Compound & Space group & Case & Method & Remark & Result & measured \\
\hline
HgS$_4$Zn$_3$ (010) & Cm & t$_{film}$ = 5.9 Å & PBE & - & surface formation energy 0.30 J m-2 & - \\
ReSTe & I-4m2 & - & PBEsol0 & - & calculated maximum bandgap in the neighbourhood of the Fermi energy 1.253 eV; calculated energy of the lowest unoccupied state relative to the highest occupied state 1.253 eV & - \\
GeN$_6$Si$_2$Zn$_3$ & P31m & substitutional aluminum on the silicon site, 1 in every 6 substituted & PBE & doubtful & M$_{tot}$ per cell 0.305 μB; max. atomic spin moment m$_s$ 0.045 μB & - \\
CoCuGe$_2$La (100) & I$\bar{4}$m2 & t$_{film}$ = 8.3 Å & PBEsol & - & workfunction 3.71 eV & - \\
N$_5$Sc$_4$Y (110) & I4/m & t$_{film}$ = 20.4 Å & LAK & doubtful: it includes the strain energy of another functional's geometry & surface formation energy 1.99 J m-2 & - \\
TiSi & Cmmm & (010) surface, 6.3 Å film & WC & - & electronic density of states near the Fermi level (within about 0.2 eV) 0.768 states/eV per atom & - \\
t-O$_2$Zr (100) & - & t$_{film}$ = 9.1 Å & r2SCAN & doubtful: it includes the strain energy of another functional's geometry & surface formation energy 1.62 J m-2 & O2Zr (tetragonal, P42/nmc): mean surface energy 0.9 J/m² (nanostructure, surface enthalpy, nanocrystalline samples, area from XRD crystallite size, oxide melt solution calorimetry) \\
CoNiGeSi & Pmm2 & (110) surface, 6.7 Å film & r2SCAN & - & surface formation energy 1.09 J m-2 & - \\
CdI2-type HfS$_2$ & - & substitutional chlorine on the sulfur site, 1 in every 18 substituted & LDA & doubtful: it includes the strain energy of another functional's geometry & substitution energy -0.44 eV & - \\
Al$_6$SSe$_3$Te$_2$ & - & substitutional antimony on the selenium site (site 2 of 2) in a sheet, 1 in every 9 substituted & PBE & - & M$_{tot}$ per cell 1 μB; max. atomic spin moment m$_s$ 0.208 μB & - \\
Al$_2$Ga$_3$InN$_6$ & Cm & neutral aluminum vacancy (site 1 of 2), 36-atom cell, μ$_i$ = μ$_i$(pure element) & PBE & - & formation energy E$_f$ 8.97 eV & - \\
S$_3$SeSn$_2$ & Cm & two-dimensional (2D) nanosheet, 2-layer-thick film & rev-vdW-DF2 & doubtful & electron affinity 5.40 eV & - \\